Computed values

NiSrSi (P4/nmm, No. 129) / LDA / ΔHf -0.56 eV per atom